Simulation summary

- cobalt monogermanide(001) surface (space group Pnma), 12.1 Å thick film: DFT-r2SCAN mean density of states in a window of roughly ±0.2 eV centred on EF 0.724 states/eV per atom